First-principles data

## Y2InSn3 in Cmmm
the bands' velocities (r²SCAN, with PBEsol's spin-orbit correction) results
plasma energy ħω_p calculated with r2SCAN, including any SOC shift: 4.97 eV

## ZrNb2C3 in Immm
r²SCAN results
E_f: -0.77 eV atom⁻¹

## Zr5Sn3Se in P63/mcm
r²SCAN results
E_f: -0.89 eV atom⁻¹

## chalcopyrite BeSiAs2 in I-42d
HSE06 with spin-orbit coupling results
difference between the direct and fundamental band gaps (HSE06+SOC): 0.01 eV
HSE06 band gap reduction due to spin-orbit coupling: 0.11 eV

## Gd5Ru2O12 in C2/m
Boltzmann equation in r²SCAN results
wave-like tunneling fraction of the lattice thermal conductivity at 300 K from the Boltzmann transport equation with r2SCAN: 3.98 %
average frequency-normalised phonon broadening at 300 K at the r2SCAN level: 1.3 %

## BiScS3 in R3c
HSE06 results
atomic volume: 24.0 Å³ per atom

## ZrGeSb in P4/nmm
r²SCAN+D4 results
atomic volume: 21.0 Å³ per atom

## pyrochlore Lu2Ru2O7
r²SCAN results
remark: the magnetic order is undecided
total magnetic moment per atom: 0.00 μB/atom